Simulation summary

r2SCAN+rVV10 predicts that the reaction Sc-O + H2O → Sc-OH + H-O of one molecule with one Sc-O bond in amorphous Sc2O3 (at one 2.02 Å bond picked for a low transition state, with the attacked Sc bonded to 6 O, and the leaving O to 3 Sc at angles of 98° and 123° to the bond, in the product) (remark: a learned potential made the glass; other bonds change too; the attacked bond doesn't fully break) has a Sc(attacked)–O(leaving) distance of 2.22 Å, an interatomic distance from the attacked Sc center to the O of the reacting molecule of 2.18 Å, a d(O_molecule–H_transferred) of 2.01 Å and a r(leaving O···transferred H) of 0.99 Å.